Formula & System & Method & Remark & ΔE_des of the etch product [eV] \\
\hline
SnF4 (001) & reaction Sn(CO)* + 4 F* → Sn vacancy + SnF4(CO)(g) at a top Sn atom (originally bonded to 6 F), surface area of 1.65 nm² per cell & ωB97M-V//r²SCAN+rVV10 & not checked against measurements; a state may be metastable & 3.68 \\
anatase TiO2(101) fluorinated to 10.3 F per nm² & reaction Ti(NH3)2* + 4 F* → Ti vacancy + TiF4(NH3)2(g) at a top Ti atom (originally bonded to 4 O and 2 F), surface area of 1.16 nm² per cell & ωB97M-V//r²SCAN+rVV10 & not checked against measurements; a state may be metastable & 3.48 \\
β-ZrF4(100) with one added ZrF4 unit & reaction ZrBr3* + F* → ZrFBr3(g) at the added Zr atom (originally bonded to 6 F), 1.54 nm² cell & r²SCAN+rVV10 & not checked against measurements; a state may be metastable & 1.77 \\
(100) face of β-ZrF4 & reaction Zr(OH)* + 3 F* → Zr vacancy + ZrF3(OH)(g) at a top Zr atom (originally bonded to 6 F), surface area of 1.54 nm² per cell & HSE06-D3(BJ)//r²SCAN+rVV10 & not checked against measurements & 3.36 \\
F-terminated bixbyite In2O3(111) (3.4 F nm⁻²) & reaction In(OiPr)3* → In vacancy + In(OiPr)3(g) at a top In atom (originally bonded to 3 O and 3 F), surface area of 1.78 nm² per cell & ωB97M-V//r²SCAN+rVV10 & not checked against measurements; a state may be metastable & 7.73 \\
fluorinated m-HfO2(-111) with 18.3 F/nm² & reaction Hf(OiPr)2* + 2 F* → Hf vacancy + HfF2(OiPr)2(g) at a top Hf atom (originally bonded to 6 F; already out on the surface, 6.3 Å from its lattice site), surface: rebuilt, cell area: 1.31 nm² & rev-vdW-DF2//r²SCAN+rVV10 & not checked against measurements; includes a rearrangement of the surface; the surface has many rebuilt forms, and lower ones may exist; the surface is metastable, as it has a lower form & 2.52 \\
AlF3 in the amorphous phase & reaction Al(CO)* + 3 F* → Al vacancy + AlF3(CO)(g) at a top Al atom (originally bonded to 5 F), surface area of 1.39 nm² per cell & rev-vdW-DF2//r²SCAN+rVV10 & not checked against measurements; a state may be metastable; one site of one small amorphous model & 3.17 \\
bare α-Al2O3(0001) & reaction Al(SCH3)3* + 3 H* (on O) → Al vacancy holding 3 H + Al(SCH3)3(g) at a top Al atom (originally bonded to 3 O), 1.37 nm² cell & RPBE//r²SCAN+rVV10 & not checked against measurements & 4.38 \\
MgO (100) surface, no adsorbates & reaction MgCl2(NMe3)2* + 2 H* (on O) → Mg vacancy holding 2 H + MgCl2(NMe3)2(g) at a top Mg atom (originally bonded to 5 O), surface area of 1.41 nm² per cell & ωB97M-V//r²SCAN+rVV10 & not checked against measurements; a state may be metastable & 1.98 \\
CoCl2(10-14) with one added CoCl2 unit & reaction Co(OCH3)* + Cl* → CoCl(OCH3)(g) at the added Co atom (originally bonded to 4 Cl), 1.49 nm² cell & HSE06-D3(BJ)//r²SCAN+rVV10 & not checked against measurements & 1.76 \\
LaCl3 (10-10) & reaction La(OCH3)* + 2 Cl* → La vacancy + LaCl2(OCH3)(g) at a top La atom (originally bonded to 8 Cl), surface area of 1.96 nm² per cell & r²SCAN+rVV10 & not checked against measurements & 4.86 \\
HfOF2 in the amorphous phase & reaction Hf(acac)4* → Hf vacancy + Hf(acac)4(g) at a top Hf atom (originally bonded to 6 F), surface area of 1.39 nm² per cell & rev-vdW-DF2//r²SCAN+rVV10 & not checked against measurements; a state may be metastable; crowded by its periodic images; one site of one small amorphous model & 2.35 \\
(111) face of β-PbF2 & reaction Pb(C2H5)* + F* → Pb vacancy + PbF(C2H5)(g) at a top Pb atom (originally bonded to 7 F), surface area of 1.35 nm² per cell & RPBE//r²SCAN+rVV10 & not checked against measurements; may include a rearrangement of the surface; the vacancy's form may be peculiar to r2SCAN+rVV10 & 0.34 \\
GaF3(01-12) with a single GaF3 unit added & reaction GaBr3* → GaBr3(g) at the added Ga atom (originally bonded to 6 F), surface area of 2.01 nm² per cell & HSE06-D3(BJ)//r²SCAN+rVV10 & not checked against measurements & 2.03 \\
fivefold site on the (100) surface of ScF3 & reaction Sc(OH)2* + F* → Sc vacancy + ScF(OH)2(g) at a top Sc atom (originally bonded to 5 F), surface area of 1.62 nm² per cell & RPBE//r²SCAN+rVV10 & not checked against measurements; includes a rearrangement of the surface; the vacancy's form may be peculiar to r2SCAN+rVV10 & 4.60 \\
fluorine-terminated rutile SnO2(110) at 9.3 F nm⁻² & reaction Sn(tfac)2* + 2 F* → Sn vacancy + SnF2(tfac)2(g) (tfac = trifluoroacetylacetonate) at a top Sn atom (originally bonded to 5 O and 1 F), surface area of 1.29 nm² per cell & HSE06-D3(BJ)//r²SCAN+rVV10 & not checked against measurements; a state may be metastable; sensitive to the slab's thickness & 2.61 \\
F-terminated bixbyite Y2O3(111) (3.1 F nm⁻²) & reaction Y(OCH3)3* → Y vacancy + Y(OCH3)3(g) at a top Y atom (originally bonded to 3 O and 3 F), surface area of 1.94 nm² per cell & ωB97M-V//r²SCAN+rVV10 & not checked against measurements & 9.18 \\
amorphous SiO2 containing 1.4 free OH per nm² & reaction Si(CH3COO)4* + 4 H* (on O) → Si vacancy holding 4 H + Si(CH3COO)4(g) at a top Si atom (originally bonded to 4 O), surface area of 1.45 nm² per cell & r²SCAN+rVV10 & not checked against measurements; a state may be metastable; another Si also takes a fifth neighbour, which the equation doesn't show; one patch of a glass that a learned potential made; the site is in a strained three-membered ring; the surface is metastable, as it has a lower form & 2.31 \\
CrF3(01-12) at its fivefold site & reaction Cr(CH3)3* → Cr vacancy + Cr(CH3)3(g) at a top Cr atom (originally bonded to 5 F), 1.27 nm² cell & RPBE//r²SCAN+rVV10 & not checked against measurements; a state may be metastable; includes a rearrangement of the surface; its electronic state is in doubt & 0.42 \\
MgCl2(10-14) & reaction Mg(CNCH3)* + 2 Cl* → Mg vacancy + MgCl2(CNCH3)(g) at a top Mg atom (originally bonded to 5 Cl), 1.56 nm² cell & RPBE//r²SCAN+rVV10 & not checked against measurements & 1.62 \\
Cl-terminated (-111) surface of monoclinic HfO2 with 9.2 Cl atoms per nm² & reaction Hf(OH)2* + 2 Cl* → Hf vacancy + HfCl2(OH)2(g) at a top Hf atom (originally bonded to 4 O and 3 Cl), surface area of 1.31 nm² per cell & ωB97M-V//r²SCAN+rVV10 & not checked against measurements; a state may be metastable; includes the strain of a crowded layer; may include a rearrangement of the surface & 3.52 \\
CdF2 (111) & reaction Cd(Me2amd)2* → Cd vacancy + Cd(Me2amd)2(g) (Me2amd = N,N'-dimethylacetamidinate) at a top Cd atom (originally bonded to 7 F), surface area of 1.50 nm² per cell & r²SCAN+rVV10 & not checked against measurements; a state may be metastable & 4.35 \\
fivefold site on the (01-12) surface of FeF3 & reaction Fe(CH3)* + 2 F* → Fe vacancy + FeF2(CH3)(g) at a top Fe atom (originally bonded to 5 F), surface area of 1.33 nm² per cell & r²SCAN+rVV10 & not checked against measurements; its electronic state is in doubt & 4.52 \\
ZnF2(110) & reaction Zn(NMe3)* + 2 F* → Zn vacancy + ZnF2(NMe3)(g) at a top Zn atom (originally bonded to 5 F), 1.65 nm² cell & RPBE//r²SCAN+rVV10 & not checked against measurements & 1.60 \\